DFT results

Within r²SCAN on HSE06 geometries, a B–P defect pair (B_Si–P_Si) in low quartz (silica) (charge +1, spin 1/2, about C1 symmetry, nucleus: O with 2 Si at 1.61 to 1.62 Å, 4.47 Å from the atom with the most spin) is found to have an oxygen-17 quadrupole coupling constant (QCC) of -5.05 MHz and a spin-up minus spin-down electron count in the atom's Voronoi cell of 0.030 electrons.